Computed values

Q: What does r2SCAN give for an O atom (neighbours Ga at 1.89 Å (which has 5 O), Zn at 1.94 Å (4 O), Zn at 1.95 Å (4 O); 2.92 Å from the defect) at interstitial H (charge -1; as H on metal; nearest metals Zn at 1.6 Å, Zn at 1.7 Å, In at 2.3 Å, Ga at 3.3 Å and Zn at 3.5 Å) in reduced-density amorphous InGaZnO₄ (ρ = 5.53 g cm⁻³) (remark: not checked against measurements; a learned potential made the glass; usually not the lowest form at this charge; without the cell's charged background, about 0.2 eV higher per unit of positive charge; with the core hole its sign may differ)?
A: The initial-state ΔBE(O 1s) vs. the O mean in the defect-free film is -0.22 eV and the initial-state chemical shift of the O 1s XPS binding energy from the same atom's defect-free value is -0.58 eV.